DFT results

Calculations on orthorhombic Pd5Ni6Ge6 in Cmm2, No. 35 with DFT-r2SCAN yield a magnetic moment per atom of 0.00 μ_B/atom.

With DFT-r2SCAN, we obtain for a (101)-oriented monoclinic NaSb3O8 surface in P21/c, No. 14 a surface energy per unit area of 1.31 J m⁻².

Calculations on the (101) surface of CaMg2Pt in Pnma with DFT-r2SCAN yield a work function of 2.56 eV.

Calculations on Rb3Ta2As4O12I in R-3 with DFT-HSE06 yield a computed minimum direct energy gap of 4.67 eV and a computed band gap in the presence of spin-orbit coupling of 4.24 eV.

Calculations on NaSrBi2Se4 in I-4m2 with r2SCAN+rVV10 yield an atomic volume of 27.9 Å3/atom.

Calculations on MnSb10Te7 in P-3m1 with DFT-HSE06 yield a computed band-gap energy of 0.00 eV.

Calculations on a (111)-oriented cubic Co2W3SiC surface in Fd-3m, No. 227 (slab: large) with DFT-r2SCAN yield a ΔE_N* (r2SCAN) of -2.18 eV, a ΔE_O* (r2SCAN) of -1.92 eV and a r²SCAN adsorption energy difference ΔE_N* − ΔE_O* of -0.26 eV.

Calculations on tetragonal Al9Ir9Ba2 in P4/nmm, No. 129 with r2SCAN+rVV10 yield a bulk modulus B of 73 GPa.

With the study of a defect in HSE06 (with r2SCAN's lattice and size correction), we obtain for a H interstitial defect in monoclinic SnGa2MgLi4O8 in C2/m, No. 12 a HSE06 donor ionization energy of 0.30 eV, an EA − E_VBM of the defect (HSE06) of 5.00 eV, a distance of the deepest charge transition level from the closer band edge, calculated with HSE06 of 0.30 eV and a HSE06 ΔE_form(H_i, q = +1) at the top of the valence band with the chemical potential taken from H2 gas of -2.50 eV.

Calculations on a (11-20)-oriented rhombohedral TiSc3As4 surface in R-3m, No. 166 with DFT-r2SCAN (remark: on (11−20), next to As, Sc and Ti) yield a H2 dissociation barrier relative to the adsorbed molecule at the r2SCAN level of 0.25 eV, an energy of the H2 dissociation transition state with the r2SCAN functional of -0.04 eV and a r2SCAN dissociative adsorption energy of H2 (adjacent fragments) of -0.25 eV.

Calculations on a (210)-oriented cubic Hf3Sr8Ge5O24 surface in Pm-3m, No. 221 with DFT-r2SCAN yield a surface energy per unit area of 1.44 J m⁻².

With DFT-PBEsol, we obtain for tetragonal Th2O3Te in P4/nmm, No. 129 (compare: mixture) a PBEsol band gap of 0.44 eV.

With r2SCAN+rVV10, we obtain for tetragonal GeTeSe in P-4, No. 81 a G of 13 GPa and a modulus of elasticity of 33 GPa.

Calculations on Sr2Ir3Ga in R-3m with DFT-r2SCAN yield a formation energy of -0.41 eV per atom.

Calculations on trigonal Al2ScSiSe4 in P-3m1, No. 164 with DFT-HSE06 yield a computed minimum direct energy gap of 1.68 eV, a computed band gap in the presence of spin-orbit coupling of 1.39 eV, a density of 3.51 g/cm^3 and an energy above the convex hull of competing phases of 40 meV per atom.

With r2SCAN+rVV10, we obtain for a (0001)-oriented trigonal In6CuRh5 surface in P-3m1, No. 164 a work function of 4.25 eV.